A substitutional Cl impurity at the O site adjacent to a substitutional Sc impurity at the Zr site in baddeleyite (ZrO₂) (charge +2, at a 3-fold site of O, C1 symmetry, atom: the defect's Cl, with 1 O, 1 Sc and 2 Zr as neighbours) was studied in PBEsol at r²SCAN's lattice, where its largest wavenumber from the one-atom partial Hessian (rest of the lattice frozen) equals 326 1/cm. polar Pca2₁ Hf₀.₅Zr₀.₅O₂ containing Sr on 6.25% of cation sites together with compensating O-site vacancies on 3.12% of O sites ((111) film at -2% biaxial strain, one quasi-random Hf15Zr15Sr2O62 cell, uniform polarization reversal with the polar and spacer layers swapping roles) was studied in GGA-PBEsol (remark: the same calculation in r2SCAN+rVV10 missed its lab check; real films switch at far lower fields), where its intrinsic coercive field for forward switching, from the steepest slope of the energy path equals 7.0 MV/cm and its backward intrinsic coercive field (maximum-slope estimate from the switching path) equals 1.5 MV/cm. Within CCSD(T)//ωB97X-D3(BJ), the gas-phase dissociative ionization e⁻ + MoCp(OMe) → Mo(OMe) + Cp⁺ + 2 e⁻ (remark: not checked against measurements; a large triples correction) is found to have a thermochemical onset at 0 K of 12.78 eV. A substitutional W impurity at the Hf site adjacent to the Hf vacancy in m-HfO₂ (net spin 0 μB at charge -2 and 1 μB at charge -3) was studied in HSE (remark: such energies were too low in their lab check), where its classical (Franck-Condon) emission energy for radiative electron capture at charge -2 equals 0.81 eV and its vertical photoionization energy for electron emission from charge state -3 equals 2.75 eV. a free-standing (001) film of 6 cation layers cut from monoclinic (P21/c) Hf0.5Zr0.5O2 (Hf and Zr in alternate planes, with 3 H2O taken up on each face per 27 Å² cell) was studied in r²SCAN on r²SCAN+rVV10 geometries (remark: not checked against measurements; some molecules are loosely bound and turn easily; sensitive to the arrangement of H), where its magnitude of the vacuum-level step across the film equals 1.15 eV. Pt diffusion via vacancies in hexagonal Ti₂AlN (space group P6₃/mmc) (on Al's site, paired with a vacancy of Al) was studied in PBEsol on r²SCAN geometries (remark: not checked against measurements; activation energies built on it missed their lab check), where its migration energy in the (001) plane equals 0.84 eV and its peak energy of the highest impurity–vacancy exchange step, measured from the most strongly bound impurity–vacancy pair equals 0.79 eV. a shorted capacitor of tetragonal (P4mm) KNbO3 (001) between Ir-ended IrAl(001) electrodes (16 cation planes thick, ending in NbO2 below and KO above, CsCl-type IrAl strained to fit the film, abrupt single-domain model, polarized toward the top interface) was studied in r²SCAN+rVV10 (remark: not checked against measurements; the electrode is strained by up to 6.1%; carriers spilled into the film in r2SCAN+rVV10, so barriers and fields reflect a pinned band edge, not the interface), where its polarisation along the film normal at mid-thickness as a proportion of its bulk value equals 88 %. the aqueous cleavage of the Si-As bond of SiH2(OH)-AsH2 (a cluster model of arsenic-doped silicon) by HF with H3O⁺ (3 further explicit waters, etchant at 1 mol/L, its parts already together, associative path) was studied in ωB97M-V/SMD//B3LYP-D4 (remark: this method missed its lab check), where its reactant complex (RC) electronic energy relative to infinitely separated reactants equals -31.7 kJ mol⁻¹, its electronic energy of the first transition state (Si–F bond formation with 3 hydrogen transfers) with respect to the isolated reactants equals -6.7 kJ mol⁻¹, its ΔEel (separated reactants → INT1 adduct) equals -55.4 kJ mol⁻¹, its relative electronic energy of TS2 (H transfer, separated reactants as zero) equals -4.4 kJ mol⁻¹, its electronic energy change on forming the second intermediate (an adduct) from the isolated reactants equals -44.1 kJ mol⁻¹ and its ΔE(TS3, H transfer) relative to isolated reactants equals -28.9 kJ mol⁻¹. A substitutional In impurity at the Zn site in ZnTe (charge +1, no free-carrier scattering) was studied in PBEsol (partly with r²SCAN force constants) + T-matrix and Boltzmann transport (remark: the same calculation in r2SCAN missed its lab check on dopants that give free carriers; the defect's scattering is probably a little low; the change in the bonds probably reaches beyond the atoms calculated), where its phonon thermal conductivity at room temperature and a defect density of 1 × 10¹⁷ cm⁻³ equals 21.6 W/(m·K), its lattice thermal conductivity at room temperature for a defect concentration of 1 × 10¹⁸ cm⁻³ equals 21.6 W/(m·K), its lattice thermal conductivity at room temperature for a defect concentration of 1 × 10¹⁹ cm⁻³ equals 21.2 W/(m·K), its lattice thermal conductivity at room temperature for a defect concentration of 1 × 10²⁰ cm⁻³ equals 18.1 W/(m·K) and its phonon thermal conductivity at room temperature and a defect density of 1 × 10²¹ cm⁻³ equals 9.44 W/(m·K). Within r²SCAN+rVV10, the reaction Ga(NMe2)* + F* + HNMe2(g) → Ga(NMe2)2* + HF(g) at a top Ga atom (originally bonded to 3 N and 3 F) on GaN(0001) with three F for every four top Ga atoms (1.40 nm² cell) (remark: not checked against measurements; a state may be metastable; the polar slab has an unscreened field) is found to have a reaction energy for uptake of the ligand of 0.36 eV. Within r²SCAN, an O atom (bonded to 2 Ga and 1 Zn; 3.23 Å from the defect) at interstitial H (charge +1; as a hydroxyl; nearest metals Ga at 2.4 Å, Ga at 2.6 Å, Zn at 2.6 Å, Ga at 2.6 Å and Zn at 3.2 Å) in amorphous Ga-Zn mixed oxide with a molar Ga-to-Zn ratio of 2:1 (remark: not checked against measurements; a learned potential made the glass; without the cell's charged background, about 0.2 eV higher per unit of positive charge; with the core hole its sign may differ) is found to have an O 1s binding energy shift in the initial-state approximation, relative to the O mean in the pristine film of 0.26 eV and an initial-state O 1s core-level shift (CLS) from the same atom's binding energy in the pristine structure of 0.08 eV. Within transition-state theory on HSE06-D3(BJ)//r²SCAN+rVV10, the reaction (O)2SiH(NMe2)* + H2O → (O)2SiH(OH)* + HNMe2 (co-reactant's ligand exchange; following O-H* + SiH(NMe2)3 → O-SiH(NMe2)2* + HNMe2 and then O-H* + O-SiH(NMe2)2* → (O)2SiH(NMe2)* + HNMe2; the grafted Si is bonded to two O of the surface) on SiO₂ (amorphous, OH coverage 4.1 nm⁻²) (1.45 nm² cell) (remark: r2SCAN+rVV10 missed its lab check on barriers; one patch of a glass that a learned potential made) is found to have a log10 of the pseudo-first-order rate constant (s⁻¹) for reaction of a free site with the gas at 1 Torr and 100 °C of -2.0, a log10 of the pseudo-first-order rate constant (s⁻¹) for reaction of a free site with the gas at 1 Torr and 200 °C of -1.3, a log10 of the pseudo-first-order rate constant (s⁻¹) for reaction of a free site with the gas at 1 Torr and 300 °C of -0.8, a log10 of the pseudo-first-order rate constant (s⁻¹) for reaction of a free site with the gas at 1 Torr and 400 °C of -0.5, a log10 k for the surface reaction of the adsorbed reactant (k in s⁻¹, 100 °C) of 2.8 and a log10 k for the surface reaction of the adsorbed reactant (k in s⁻¹, 200 °C) of 4.7. Si-on-Al substitutional defect near the amorphous Al₂O₃/amorphous SiO₂ heterointerface (1.0 Å into the amorphous Al2O3 from interface 2, at a site bonded to 4 O) was studied in HSE (remark: one site in one model; this method missed its lab check), where its Fermi contact coupling of 29Si at the atom carrying the most spin, charge state 0 equals -398.0 MHz. Within harmonic transition-state theory on optB88-vdW//rev-vdW-DF2, CH₃CH₂OH(ads) → CH₃CHOH(ads) + H(ads) on Mo(110) at a (CH₃)₃CN precoverage of 2.9 nm⁻² (1.75 nm² cell) (remark: the same calculation in rev-vdW-DF2 missed its lab check on clean surfaces' barriers) is found to have a log10 of the forward rate constant in s⁻¹ at 200 °C of 4.8, a log10 of the forward rate constant in s⁻¹ at 300 °C of 6.0, a log10 of the forward rate constant in s⁻¹ at 400 °C of 6.9 and a log10 of the reverse reaction rate per site in s⁻¹ at unit coverages and 300 °C of 2.7. Within r²SCAN, a freestanding 0.41 nm (112) film of tetragonal Pt₂Si (space group I4/mmm) (2 atomic layers, 300 K, current along [1-10]) (remark: not checked against measurements) is found to have a ballistic electrical conductance per unit transverse length of 3.41 G₀/nm, a ballistic Landauer conductance per cross-sectional area G/A of 0.648 ×10¹⁵ S/m², a ballistic conductance per unit area relative to bulk of 1.20 and a conductivity normalised by its bulk value at the same constant τ of 0.698. A Si interstitial in cubic MgZn₃Se₄ (space group P-43m) (an ordered alloy, with the pure elements as reservoirs) was studied in rev-vdW-DF2 with HSE06 band edges (remark: a lower state may be missing; not checked against measurements), where its defect formation energy at mid-gap equals 3.05 eV and its most stable charge state with the Fermi level at midgap equals 2 e. An ordered monolayer of the thiol C6H6S (R-SH → RS* + ½ H2, R = phenyl) on bare (110)-oriented NiAl surface (3.46 molecules per nm², 2 per cell) was studied in rev-vdW-DF2 (remark: this kind of calculation missed its lab check; such changes were mostly too negative), where its work function shift ΔΦ on coating equals -1.15 eV. A substitutional Al impurity at the Sn site adjacent to a substitutional In impurity at the Sn site in rutile SnO₂ (charge -1, spin 1/2, about Cs symmetry, nucleus: Sn with 6 O at 2.01 to 2.18 Å, 2.18 Å from the atom with the most spin) was studied in HSE (remark: the isotropic part lacks core polarization), where its smallest-magnitude principal value of the ¹¹⁹Sn hyperfine tensor equals 121 MHz, its ¹¹⁹Sn HFC tensor principal value (second largest in magnitude) equals 125 MHz and its A(¹¹⁹Sn) principal value (largest in magnitude) equals 144 MHz. The reaction SiH2Cl2(g) → SiHCl2* + H* (dissociative adsorption) at the two atoms of one dimer (bare Si and bare Si) on clean Si(001)-2×1 having a lone arsenic atom in the subsurface position just under the site (2.36 nm² cell) was studied in HSE06-D3(BJ)//r²SCAN+rVV10 (remark: not checked against measurements; its electronic state is in doubt), where its adsorption energy before reaction (negative if bound) equals -0.69 eV. one adsorbed tantalum atom at a step with a triangular microfacet (B type) on the (0001) surface of cobalt was studied in RPBE (remark: the same calculation in r2SCAN+rVV10 missed its lab check on metal adatoms), where its ΔE_ads at the bottom of the step, from the free atom (negative for exothermic adsorption) equals -6.728 eV. An O atom (bonded to 3 Ga; 2.95 Å from the defect) at an O vacancy holding one H (charge +1; as H on metal; the missing O was bonded to 1 In and 2 Ga; nearest metals Ga at 1.8 Å, In at 2.2 Å, Ga at 2.5 Å, Ga at 3.4 Å and Ga at 3.8 Å) in amorphous indium gallium zinc oxide with an atomic ratio of In:Ga:Zn = 2:3:1 was studied in LAK on r²SCAN geometries (remark: such values missed their lab check; a learned potential made the glass), where its C_Q (e²qQ/h) of ¹⁷O equals 5.52 MHz. A C atom (in C2H5S; bonded to 3 H and C) of reacted EtSH (split into C2H5S (on Y) and H (on O)) on hydroxylated bixbyite Y2O3(111), with 3.1 bridging OH per nm² (coverage 0.52 per nm²) was studied in r²SCAN ΔSCF on r²SCAN+rVV10 geometries (remark: not checked against measurements; other products may be lower), where its binding-energy shift of the C 1s photoelectron peak relative to C attached to 3 H and one C in gaseous ethanethiol equals -1.78 eV, its initial-state part of the C 1s shift (relative to C bonded to 3 H and C in gaseous EtSH) equals -0.59 eV and its final-state (screening) part of the C 1s shift (relative to C bonded to 3 H and C in gaseous EtSH) equals -1.19 eV. Within HSE, Te on O's site in bixbyite In2O3 (space group Ia-3) (net spin 0 μB at charge +2 and 1 μB at charge +1) (remark: one charge is never the lowest (negative U); such energies were too low in their lab check) is found to have a vertical photoionization energy for electron emission from charge state +1 of 1.51 eV. interstitial boron just below the niobium (110) surface (1.6 B atoms/nm², most stable site 2.15 to 4.3 Å deep) was studied in RPBE on rescaled rev-vdW-DF2 geometries (remark: the same calculation in rev-vdW-DF2 missed its lab check on pure metals), where its E_abs(B) vs. BH₃(g) − 3/2 H₂(g) (exothermic if < 0) equals -0.76 eV and its energy relative to adsorbed B equals -0.03 eV. Within r²SCAN, Cd on In's site next to Si on In's site in zinc-blende InP (space group F-43m) (charge 0, Cs symmetry, local vibrational mode: the 8th highest of 8 found about its light atoms, in a phonon gap) (remark: further local modes may be missing) is found to have a kinetic energy distribution (KED) fraction for the Si atom in the defect of 0.24, a mode KE fraction on one P (2.28 Å from defect Si) of 0.19, a mode KE fraction on one P (2.31 Å from defect Si) of 0.18, a kinetic energy distribution (KED) fraction for one indium atom in the vicinity of the defect of 0.07, a kinetic energy distribution (KED) fraction for one cadmium atom in the vicinity of the defect of 0.04 and a mode KE fraction on one P at 2.32 Å from defect Si (higher of 2 values) of 0.03. Within r²SCAN, a substitutional B impurity at the C site adjacent to a substitutional Mg impurity at the Si site in 4H-SiC (on the quasi-cubic site of C and the quasi-cubic site of Si, net spin 2 μB at charge +1 and 1 μB at charge 0, in a metastable form at charge 0) (remark: one charge is never the lowest (negative U); from an extrapolated curve; such barriers missed their lab check, and real ones can be far lower) is found to have an electron capture barrier Eb (classical, CCD, initial charge state q = +1) of 0.08 eV. the Mo/o-ZrO₂/Mo stack in short circuit ((001)-oriented Pca2_1 film, (110)-oriented metal) (8 cation planes thick, bcc Mo strained to fit the film, abrupt single-domain model, polarization counted from cubic fluorite, with 1/2 O added and 1/2 H added for each outermost cation at its top interface, at the top electrode) was studied in TASK on r²SCAN+rVV10 geometries (remark: the same calculation in r2SCAN+rVV10 missed its lab check; includes any change in the interface's bonding), where its change in electron Schottky barrier height on polarization reversal (P away from minus toward the electrode) equals -0.07 eV. Within HSE, an oxygen vacancy close to the Si(001)–SiO₂ interface in structural model 2 (1.4 Å into the Si from interface 1, total charge 0, reaction: Si-Si + H2S → Si-SH + H-Si) (remark: one path at one site in one model; may include a change elsewhere in the stack; not checked against measurements) is found to have an initial-state energy relative to the isolated neutral site and gas-phase H₂S of 1.15 eV, an ETS relative to neutral site + H₂S(g) of 2.34 eV and an energy change from the isolated neutral site and gaseous H₂S to the final state of 0.6 eV. The band of the symmetric C-H stretch of CH2 bonded to C and N (mixed with the C-H stretch of CH3 bonded to N; one mode per cell) at the reacting site after the step N-Hf(NH2)(NEtMe)2* + NH3 → N-Hf(NH2)2(NEtMe)* + HNEtMe (earlier: Hf(NEtMe)4 binds at N-H and loses NEtMe as HNEtMe, then NH3 replaces the grafted group's NEtMe with NH2, releasing HNEtMe) on β-phase Si₃N₄ (0001) surface with areal densities of 6.0 NH₂/nm² and 6.0 NH/nm² (1.5 nm² cell) was studied in rev-vdW-DF2 (remark: not checked against measurements; the product may have lower forms), where its IIR per cell (E ⊥ surface) equals 12 km/mol. Within r²SCAN, a substitutional vanadium impurity at the Al site in AlN (net spin 1 μB at charge +1 and 2 μB at charge 0) (remark: such barriers missed their lab check, and real ones can be far lower) is found to have an electron capture barrier Eb (classical, CCD, initial charge state q = +1) of 1.65 eV, a Marcus barrier for electron capture in charge state +1 of 1.53 eV, a ΔEb for hole capture, q = 0 (classical, from potential energy curves along the configuration coordinate) of 0.58 eV and a Marcus barrier for hole capture in charge state 0 of 0.52 eV. Within GGA-PBEsol, Cl_i at the ⟨100⟩ edge dislocation in cubic W (space group Im-3m) (Burgers vector ⟨100⟩, line along ⟨011⟩, glide plane (011), one defect per 8.9 Å of line) is found to have a shortest bond length of Cl at the dislocation core of 2.43 Å, a q_Löwdin(Cl) at the dislocation core of 0.19 e, a separation between the most favourable binding site and the centre of the dislocation core of 1.2 Å and an excess Voronoi volume of the lowest-energy site, evaluated in the undecorated dislocation core of 10.9 %. A free-standing 0.46 nm diameter [0001] nanowire of Re (space group P63/mmc) (5 atoms per repeat) was studied in RPBE on rescaled r²SCAN geometries (remark: not checked against measurements; the relaxation wasn't fully converged), where its E − E_bulk per atom at 0 K equals 2.720 eV per atom and its energy relative to bulk, normalised to the nominal surface area (T = 0 K) equals 3.34 J m-2.